DFT results

With scalar-relativistic CCSD(T), we obtain for an isolated pair of neutral Sc and Sr atoms (lowest electronic state found, head-on collision, by centre-of-mass energy) (remark: not checked against measurements; less sure, as one determinant describes the pair poorly) a minimum approach distance at an energy of 1 eV of 2.670 Å and a minimum approach distance at an energy of 3 eV of 2.195 Å.
Calculations on an isolated pair of neutral Cr and Sr atoms (lowest electronic state found, head-on collision, by centre-of-mass energy) with scalar-relativistic MP2 (remark: not checked against measurements; less sure, as one determinant describes the pair poorly; far from CCSD(T), as second order isn't enough) yield a minimum approach distance at an energy of 10 eV of 1.566 Å.
Calculations on an isolated system of one neutral krypton atom and one neutral mercury atom (lowest electronic state found, head-on collision, by centre-of-mass energy) with scalar-relativistic PBE0 (remark: not checked against measurements) yield a minimum approach distance at an energy of 1 eV of 2.590 Å, a minimum approach distance at an energy of 3 eV of 2.227 Å, a minimum approach distance at an energy of 10 eV of 1.845 Å, a minimum approach distance at an energy of 30 eV of 1.529 Å, a minimum approach distance at an energy of 100 eV of 1.215 Å and a minimum approach distance at an energy of 300 eV of 0.962 Å.
With scalar-relativistic r²SCAN, we obtain for an isolated system of one neutral ruthenium atom and one neutral tin atom (lowest electronic state found, head-on collision, by centre-of-mass energy) (remark: not checked against measurements) a minimum approach distance at an energy of 1 eV of 1.922 Å, a minimum approach distance at an energy of 3 eV of 1.849 Å, a minimum approach distance at an energy of 10 eV of 1.693 Å, a minimum approach distance at an energy of 30 eV of 1.481 Å, a minimum approach distance at an energy of 100 eV of 1.210 Å and a minimum approach distance at an energy of 300 eV of 0.952 Å.